Compound & Symmetry & Theory & Bader volume averaged over Sc sites [Å3] & Bader volume averaged over V sites [Å3] & Bader volume averaged over N sites [Å3] \\
\hline
VScN$_2$ & P6$_3$/mmc, #194 & r²SCAN & 8.1 & 8.4 & 11.1 \\